DFT results

r²SCAN predicts that a V_Ir⁰ center in YIrGe (No. 62) (24-atom cell) has an avg. 1NN radial relaxation around the defect (+ outward, − inward) of 0.039 Å and a maximum host-atom displacement Δr_max of 0.175 Å.
DFT-LDA predicts that CaAu₃Zn₃(0001) surface (No. 176) (10.5 Å film) has a work function φ of 2.93 eV.
GGA-PBEsol predicts that a freestanding sheet of V₂Pt₃S₃Se₇ (No. 8) (1 layer) has a largest single-site spin moment (m_max) of 1.079 μ_B.
GGA-PBEsol gives Co₄Ni₃ (No. 176) a net magnetization of 1.21 μB per atom.
HLE16 predicts that Sc₂CrH₆(111) surface (No. 225) (3.7 Å film) has an electron affinity of 3.40 eV.
r2SCAN+SOC gives Pt2Zn4AlSi (P-6m2) a density of states N(E) averaged over approximately EF ± 0.2 eV of 0.144 states/eV per atom.
r2SCAN+rVV10 gives Mo substituting for Mg in wurtzite MgTe (P63mc) (1 in 24) a total spin magnetic moment of the cell of 4 μ_B and a largest single-site spin moment (m_max) of 3.029 μ_B.
PBEsol+DMFT predicts that a V_Cr⁰ center in CrFe₄Ir (No. 216) (24-atom cell) has a largest paramagnetic-state d-shell local moment at long times of 1.248 μ_B and a largest instantaneous d-shell magnetic moment of 2.484 μ_B.